First-principles data

crystal & space group & system & theory & calculated smallest direct gap [eV] \\
\hline
(010) CuBSe$_2$ surface & Pna2$_1$ & 3.7 Å film & HLE16 & 1.917 \\